La3YTeSe3At4 (space group Cm) by optB86b-vdW (remark: doubtful: it includes the strain energy of another functional's geometry) -> energy relative to the composition-weighted average of La4TeSe3At4 and Y4TeSe3At4 in their Cm forms 11.16 meV per atom